DFT (r2SCAN) predicts that Sr₂AgSi (Amm2, #38) has a volume of 30 Å³ per atom.

PET-OMat-S (machine-learned potential) predicts that V5Si (Cmmm) (remark: without LO-TO splitting) has a top optical phonon of 380 cm⁻¹.